DFT results

| Formula | Symmetry | Case | Method | Remark | Result |
|---|---|---|---|---|---|
| Ge3Si5 | Cm | +1.5% uniaxial strain along [100] | GW (G₀W₀@PBE) | - | calculated lowest direct band-gap energy E_dir 1.198 eV |
| RuSiV | P-62m | - | r2SCAN+rVV10 | doubtful: it includes the strain energy of another functional's geometry | formation energy per atom -0.52 eV atom⁻¹ |
| perovskite GaO3Y | - | - | GGA-PBEsol | - | average volume per atom 10.9 Å3/atom |
| O2-lithium cobalt dioxide | - | ε_biax = -2.25% in the (0001) plane, all other strains zero | GGA-PBEsol | - | mean NN distance 1.921 Å; shortest Co–neighbor distance in the first coordination shell 1.889 Å; longest center-to-vertex distance in the Co coordination polyhedron 1.889 Å |